DFT results

Sc4AgIn2Ga (No. 166) by DFT-PBEsol => E_form -0.47 eV atom⁻¹
SrCrMn2F8 (No. 65), (100) facet, 10.5 Å thick by r2SCAN+rVV10 (remark: not the ground state) => maximum atom-resolved spin moment 4.448 μ_B
Mg2CuTeO6 (P1) by TASK => maximum atom-resolved spin moment 0.684 μ_B
La3Al2 (No. 127) by DFT-PBEsol => compression modulus 45 GPa